{"formula": "rhombohedral LaAlO3", "sg": "R-3c", "case": "Fe on Al's site", "xc": "DD-RSH-CAM", "distance between Fe and its nearest neighbor O in the +3 charge state [Å]": 1.86, "Fe dopant offset from the lattice site at q = +3 [Å]": 0.06, "distance between Fe and its nearest neighbor O in the 0 charge state [Å]": 1.97, "Fe dopant offset from the lattice site at q = 0 [Å]": 0.00, "distance between Fe and its nearest neighbor O in the -1 charge state [Å]": 2.03, "Fe dopant offset from the lattice site at q = -1 [Å]": 0.00}